Calculations on orthorhombic LuCo$_2$B$_2$ in Fddd, #70 with DFT (PBEsol) yield a volume per atom of 11 Å3/atom.
With OFR2, we obtain for LaAuSi in P63mc a volume per atom of 23 Å3/atom.
Calculations on monoclinic SrCa$_5$O$_6$ in C2/m, #12 (-0.5% isotropic strain within the (001) plane) with N12 yield a volume per atom of 14 Å3/atom.
Calculations on cubic SrNiO$_3$ in Pm$\bar{3}$m, #221 with r2SCAN meta-GGA yield a volume per atom of 11 Å3/atom.
With optB88-vdW, we obtain for tetragonal YAu$_2$ in I4/mmm, #139 a volume per atom of 21 Å3/atom.
With r2SCAN meta-GGA, we obtain for tetragonal Ba$_2$GaO$_3$Cl in P4/nmm, #129 a volume per atom of 18 Å3/atom.
With r2SCAN-L, we obtain for RuGa2 in Fddd a volume per atom of 14 Å3/atom.
Calculations on tetragonal LaLuP$_2$ in P4/mmm, #123 with HSE06 hybrid DFT yield a volume per atom of 25 Å3/atom.